Simulation summary

Crystal	Space group	Functional	Plasma frequency [eV]	Rms Fermi velocity [×10⁵ m/s]	Resistivity times mean free path [×10⁻¹⁶ Ω m²]	Lowest plasma frequency [eV]	Highest plasma frequency [eV]	Resistivity times mean free path along best axis [×10⁻¹⁶ Ω m²]
Ta3V3Rh2	Pmm2	r2SCAN	3.45	3.72	16.1	3.37	3.52	15.3
HgGeSe	C2/m	r²SCAN+rVV10	1.72	5.26	98.3	1.10	2.35	59.1